First-principles data

| Crystal | Theory | Nearest-neighbor Cu distance at the saddle point of the minimum-barrier hop [Å] | Height above the topmost atom of the clean surface at the saddle point of the lowest-barrier hop [Å] | Bader charge at the transition state for the most favourable hop [e] | Magnitude of the adatom's Hirshfeld magnetic moment (spin only) at the easiest hop's transition state [Bohr magnetons] |
|---|---|---|---|---|---|
| adsorbed Mo monomer on compressively strained Cu(111) (1.5%, biaxial) | r²SCAN+rVV10 | 2.53 | 2.09 | 0.42 | 4.27 |